DFT results

Formula & Case & Theory & Density of states within about 0.2 eV of the Fermi level [states/eV per atom] \\
\hline
HfSnSe₂Te₂ & free-standing 2D crystal, +3% biaxial strain in its plane & DFT-r2SCAN & 0.225 \\